reaction Ir(EtCp)(CO)2* → Ir(EtCp)(CO)* + CO* on Ir(111) precovered with 5.6 CO per nm², surface cell area 1.61 nm² | harmonic transition-state theory on optB88-vdW//rev-vdW-DF2 (remark: the same calculation in rev-vdW-DF2 missed its lab check on clean surfaces' barriers; may be too fast, as any rise to the separated fragments isn't counted) | base-10 logarithm of the forward reaction rate constant in s⁻¹ at 200 °C: 11.9 | base-10 logarithm of the forward reaction rate constant in s⁻¹ at 300 °C: 11.9 | base-10 logarithm of the forward reaction rate constant in s⁻¹ at 400 °C: 12.0
the transition state of the gas-phase silylation Mo((CH3)3CN)2Cl2 + SiH4 → Mo((CH3)3CN)2(SiH3)Cl + HCl, singlet path | ωB97X-D3(BJ) | length of the Mo-Cl bond being cleaved: 2.63 Å | Mayer bond order of the breaking Mo–Cl bond: 0.48 | length of the H-Si bond being cleaved: 1.93 Å | Mayer bond order of the breaking H–Si bond: 0.20 | forming Mo–Si bond length: 2.63 Å | Mayer bond order (MBO) of the Mo–Si bond being formed: 0.75
one He atom on free-standing monolayer h-BN with a divacancy | r2SCAN+rVV10 | ZPE correction to the energy of the transition state for passing through, relative to the free gas: 0.075 eV
amorphous SiO2 surface with OH at an areal density of 4.1 nm⁻², C atom (in C6H18N3Sn; bonded to 3 H and N; one of 6 alike) of the adsorbed product of the step O-H* + Sn(NMe2)4 → O-Sn(NMe2)3* + HNMe2, at a coverage of 0.69/nm² | PBEsol ΔSCF on r2SCAN+rVV10 geometries (remark: its lab check passed, but had no case like this; one small patch, and a learned potential made the glass; the surface is metastable, as it has a lower form; the product may have lower forms) | binding energy Eb of the carbon 1s level with respect to the vacuum level of the surface without adsorbates (calibrated to one measured line): 291.34 eV